formula  symmetry  case  functional  remark  theoretical bandgap energy [eV]
ScHfAg  Pnma  (110) surface, 8.5 Å film  HSE06  -  0.00
Li2SnO3  Cmc21  (100) surface, 10.1 Å film  r2SCAN+rVV10  -  2.84
CCr₂Rh₂  -  film, in (101̄1) orientation,, roughly 9 angstroms thick, using the ordered phase's crystallographic axes  OFR2  doubtful  0.00
Ir₃Mg₂Sb  P3̄m1  (101̄0) face, 7.7 Å slab  PBEsol  -  0.00